Calculated properties

HSE06 ΔSCF on r²SCAN geometries run on amorphous multicomponent oxide with In, Ga and Zn cations in a mole ratio of 4:2:3, O atom (of a hydroxyl; neighbours In at 2.17 Å (which has 5 O), In at 2.32 Å (6 O), In at 2.43 Å (5 O); H at 0.977 Å; 0.98 Å from the defect) at an O vacancy holding two H (charge +2; as one H on metal and a hydroxyl; the missing O was bonded to 3 In; nearest metals In at 2.1 Å, In at 2.5 Å, Zn at 2.8 Å, In at 2.9 Å and Zn at 3.4 Å) (remark: a learned potential made the glass; without the cell's charged background, about 0.2 eV higher per unit of positive charge) finished: XPS chemical shift ΔE_b of the O 1s level relative to its mean in the defect-free film = 1.60 eV
rev-vdW-DF2 run on CH4 on the Si/Ti-terminated C54 TiSi2(131) surface (a < b < c setting) finished: ΔZPVE on adsorption = 0.04 eV, net Bader charge of the adsorbate = -0.02 e, adsorption-induced work function shift Δφ for a surface area of 1.11 nm² per adsorbate = -0.37 eV, highest adsorbate normal-mode frequency (harmonic approximation) = 3081 cm-1
CCSD(T)-corrected RPA+rSE//r²SCAN+rVV10 run on amorphous SiO2 with 4.1 F per nm², with adsorbed HfCl4, coverage 0.69 per nm², intact (remark: not checked against measurements; one small patch, and a learned potential made the glass; the surface is metastable, as it has a lower form) finished: E_ad (negative values indicate attraction to the surface) = -0.54 eV
DFT (r2SCAN) run on indium zinc oxide (amorphous, 1 In per 3 Zn), O atom (bonded to 1 In and 3 Zn; 3.30 Å from the defect) at an O vacancy (charge 0; the missing O was bonded to 1 In and 3 Zn; nearest metals Zn at 1.7 Å, In at 1.9 Å, Zn at 2.1 Å, Zn at 2.4 Å and Zn at 3.2 Å) (remark: such values missed their lab check; a learned potential made the glass; it may ionize in a larger cell) finished: nuclear quadrupole coupling constant C_Q of ¹⁷O = -2.44 MHz, η_Q = 0.39
r²SCAN+rVV10 run on bare Cu(111), surface Cu atom (bonded to 9 Cu, and to O of the adsorbate; level with the adsorbate-free surface's top heavy atom; one of 5 alike) beside reacted H2O2 (split into 2 × OH (on Cu)), coverage 1.14 per nm² (remark: other products may be lower) finished: Cu-Cu bond length (min) = 2.45 Å, largest bonded Cu–Cu distance = 2.70 Å, Cu–O(ads) bond length = 1.98 Å
PBEsol on r²SCAN geometries run on NiSi2 (space group Fm-3m, no. 225), slip by [100] on (001), between atomic planes 1.39 Å apart, under 2% compressive biaxial strain in the plane (remark: not checked against measurements) finished: γ_usf, relaxed parallel as well as perpendicular to the slip plane = 1577 mJ/m²
RPBE run on nickel substituted for silicon at the (111) twin boundary in MnP-structured NiSi, one antisite atom per 1.14 nm² (remark: not checked against measurements; a lower, rearranged form isn't counted; the cut leaves faces that lie above the crystal's plain ones) finished: segregation energy at the free surface minus that at the interface per antisite atom (both negative if bound), for the most stable site on either fracture surface = 0.30 eV
ωB97M-V/SMD//B3LYP-D4 run on aqueous oxidation of the Ge-Ge bond of GeH(GeH3)(SiH3)-GeH3 (a cluster model of SiGe) by HO2⁻, 3 further explicit waters, etchant at 1 mol/L, one-step oxidation (remark: this method missed its lab check; the change with temperature is unreliable; probably too high, as this functional overestimates saddles with a long O-O bond; ωB97M-V's barriers for Ge and SiGe are far above those from measured etch rates) finished: activation free energy at 80 °C (largest rise from the reactants or any earlier minimum) = 132.2 kJ/mol, decadic logarithm of the Eyring–Polanyi rate per bond in s⁻¹ at 80 °C with etchant at 1 mol dm⁻³ = -6.7
transition-state theory on r²SCAN+rVV10 run on H-terminated Ge(001)-(2×1) except at the reaction site, reaction Si2H6(g) → SiH3* + SiH3* (dissociative adsorption; SiH3 goes to the Ge atom and SiH3 to the Si atom) at the two atoms of one dimer (bare Ge and bare Si), 2.56 nm² cell (remark: this method missed its lab check on barriers) finished: log10 of the reaction rate per free site in s⁻¹ from the gas at 1 Torr and 300 °C = 0.3, log10 of the reaction rate per free site in s⁻¹ from the gas at 1 Torr and 400 °C = 0.6, log10 of the reaction rate per free site in s⁻¹ from the gas at 1 Torr and 500 °C = 0.8, log10 of the rate constant in s⁻¹ from the adsorbed state at 300 °C = 6.9, log10 of the rate constant in s⁻¹ from the adsorbed state at 400 °C = 7.7, log10 of the rate constant in s⁻¹ from the adsorbed state at 500 °C = 8.3
hybrid DFT (HSE06) run on an adatom of Ti on free-standing monolayer 2H-MoSe2 (remark: such values missed their lab check) finished: (+1/+2) charge transition level above the VBM = 0.31 eV, (+1/+2) charge transition level below the CBM = 1.67 eV, ε(+2/+1) vs. vacuum = -5.41 eV, (0/+1) charge transition level above the VBM = 0.48 eV, (0/+1) charge transition level below the CBM = 1.50 eV, ε(+1/0) vs. vacuum = -5.24 eV
CCSD(T)//ωB97X-D3(BJ) run on gas-phase dissociation SiH3Et → SiH3 + C2H5 (remark: not checked against measurements) finished: bond cleavage energy at 0 K = 3.57 eV
DFT (PBEsol) run on otherwise H-covered Si(001)-2×1, band of the rock of SiH3 bonded to Ge (4 modes per cell) at the reacting site after the step Si2H6(g) → SiH3* + SiH3* (at neighbouring atoms of two dimers in one row (bare Ge and bare Ge)), 2.4 nm² cell (remark: the product may have lower forms) finished: intensity-weighted band centre (harmonic) = 476 cm-1